With MACE-MPA-0 (machine-learned potential), we obtain for ordered Ca0.5Sr0.5TiO3 (space group P4mm, No. 99) (+3% (001) biaxial strain, out-of-plane dimension fixed) an energy relative to the unstrained cell of 24.80 meV/atom and a mean in-plane stress, positive in tension of 10.00 GPa.
With DFT (LDA), we obtain for CoBiS3 (space group P4mm, No. 99) (-1% uniaxial deformation along [001]) (remark: doubtful) an energy relative to the unstrained cell of 0.410 meV/atom.
With PET-OMAD-S (machine-learned potential), we obtain for ordered NbAs0.25P0.75 (space group C2, No. 5) (+1.5% isotropic strain within the (001) plane) an energy relative to the unstrained cell of 8.164 meV/atom and a mean in-plane stress, positive in tension of 5.275 GPa.
Calculations on In6PAs4Sb (space group R3) (-0.5% uniaxial strain along [1-100]) with MACE-MPA-0 (machine-learned potential) yield an energy relative to the unstrained cell of 0.131 meV/atom and a uniaxial stress, positive in tension of -0.279 GPa.
Calculations on ReW2NbS8 (space group Pmm2, No. 25) (-2.4% isotropic strain within the (010) plane) with rev-vdW-DF2 (remark: doubtful) yield an energy relative to the unstrained cell of 15.20 meV/atom.
With PET-OMat-S (machine-learned potential), we obtain for ordered Zr0.125Ti0.875N (space group C2/m, No. 12) (+1% isotropic strain within the (001) plane) an energy relative to the unstrained cell of 2.805 meV/atom and a mean in-plane stress, positive in tension of 4.509 GPa.
Calculations on ordered CdS0.5Te0.5 (space group P3m1, No. 156) (+1% uniaxial deformation along [11-20]) with DFT-PBEsol yield an energy relative to the unstrained cell of 0.272 meV/atom and a uniaxial stress, positive in tension of 0.356 GPa.
With PET-OMat-S (machine-learned potential), we obtain for anti-rutile dititanium nitride (+1% isotropic strain within the (001) plane) an energy relative to the unstrained cell of 3.162 meV/atom and a mean in-plane stress, positive in tension of 3.518 GPa.
With MEAM (force field), we obtain for Co2Fe2Mn (space group Fmmm, No. 69) (-1% isotropic strain within the (001) plane) an energy relative to the unstrained cell of 2.567 meV/atom and a mean in-plane stress, positive in tension of -3.627 GPa.
Calculations on alpha-beryllium oxide (-0.8% uniaxial deformation along [0001]) with DFT-PBEsol yield an energy relative to the unstrained cell of 0.680 meV/atom and a uniaxial stress, positive in tension of -3.594 GPa.
Calculations on ordered InP0.5As0.5 (space group Cm, No. 8) (+1% uniaxial deformation along [100]) with DFT-PBE yield an energy relative to the unstrained cell of 0.638 meV/atom and a uniaxial stress, positive in tension of 0.739 GPa.
Calculations on anatase titanium dioxide (+1.2% isotropic strain within the (001) plane) with GFN1-xTB (tight binding) yield an energy relative to the unstrained cell of 1.920 meV/atom and a mean in-plane stress, positive in tension of 2.506 GPa.
With PBE+D3(BJ), we obtain for ordered Cd0.75Hg0.25S0.5Se0.5 (space group Pmm2, No. 25) (+1.5% isotropic strain within the (100) plane) an energy relative to the unstrained cell of 2.971 meV/atom and a mean in-plane stress, positive in tension of 1.151 GPa.
Calculations on ordered W0.75Mo0.25 (space group P2/m, No. 10) (+1.5% uniaxial deformation along [100]) with EAM (force field) yield an energy relative to the unstrained cell of 4.006 meV/atom and a uniaxial stress, positive in tension of 5.299 GPa.
Calculations on ordered SnSe0.5Te0.5 (space group P4/mmm, No. 123) (+0.75% isotropic strain within the (100) plane) with DFT-r2SCAN yield an energy relative to the unstrained cell of 0.958 meV/atom and a mean in-plane stress, positive in tension of 0.702 GPa.
With DFT-r2SCAN, we obtain for ordered In0.25Ga0.75As0.5Sb0.5 (space group Amm2, No. 38) (+4.5% isotropic strain within the (010) plane) an energy relative to the unstrained cell of 36.98 meV/atom and a mean in-plane stress, positive in tension of 4.627 GPa.
With DFT-PBE, we obtain for SnSi5Ge6 (space group Cm) (+2.4% uniaxial strain along [100], other dimensions held) an energy relative to the unstrained cell of 5.774 meV/atom and a uniaxial stress, positive in tension of 3.332 GPa.
Calculations on ordered InOCl0.5Br0.5 (space group Pmm2, No. 25) (shear strain of +2.25% between the [100] and [001] directions) with PBE+D3(BJ) yield an energy relative to the unstrained cell of 0.400 meV/atom and a shear stress of 0.279 GPa.
With DFT-PBE, we obtain for orthorhombic iron disulfide (-1.6% uniaxial deformation along [001]) an energy relative to the unstrained cell of 3.011 meV/atom and a uniaxial stress, positive in tension of -4.415 GPa.
With MACE-MPA-0 (machine-learned potential), we obtain for ScInGa2O6 (space group R3) (+0.75% biaxial strain in the (0001) plane) an energy relative to the unstrained cell of 1.377 meV/atom and a mean in-plane stress, positive in tension of 2.592 GPa.
With MACE-MPA-0+D3(BJ) (machine-learned potential), we obtain for In4TeSeS2 (space group P3m1) (+3% biaxial strain in the (0001) plane, other dimensions held) an energy relative to the unstrained cell of 12.85 meV/atom and a mean in-plane stress, positive in tension of 2.125 GPa.
With PET-MAD-S 1.6+D3(BJ) (machine-learned potential), we obtain for ordered W0.75Mo0.25SeTe0.75S0.25 (space group Pm, No. 6) (shear strain of +2.25% between the [100] and [010] directions) an energy relative to the unstrained cell of 2.376 meV/atom and a shear stress of 1.480 GPa.
Calculations on ordered Ta0.75Nb0.25C (space group R-3m, No. 166) (+1.5% isotropic strain within the (0001) plane) with DFT (LDA) (remark: doubtful) yield an energy relative to the unstrained cell of 9.262 meV/atom.
Calculations on PbBaOS (space group R3m, No. 160) (-1% uniaxial deformation along [0001]) with DFT-PBE yield an energy relative to the unstrained cell of 0.476 meV/atom and a uniaxial stress, positive in tension of -0.541 GPa.